{"compound": "vacant O site near the boundary between HfO₂ and GaN(0001)", "system": "3.3 Å into the amorphous HfO2 from interface 1, the Ga face, (0001), of GaN against HfO2, at a site bonded to 4 Hf", "method": "HISS", "remark": "one site in one model; shallow levels aren't counted; the defect moves or rebonds away from this site; a lower structure may be missing", "stable charge from the valence band maximum to the conduction band minimum of GaN [e]": 2}
{"compound": "Zn on Ga's site with added H near the interface of Al2O3 on GaN(0001)", "system": "3.4 Å into the GaN from interface 1, the Ga face, (0001), of GaN against Al2O3", "method": "DFT-r2SCAN", "remark": "one site in one model; shallow levels aren't counted", "stable charge from the valence band maximum to the conduction band minimum of GaN [e]": 0.00}
{"compound": "interstitial H near the interface of Si3N4 on the polar faces of GaN", "system": "4.9 Å into the GaN from interface 2, the N face, (000-1), of GaN against Si3N4, bonded to 1 N at charge +1, bonded to 3 Ga at charge -1", "method": "DFT-HSE06", "remark": "one site in one model; shallow levels aren't counted", "stable charge from the valence band maximum to the conduction band minimum of GaN [e]": 1}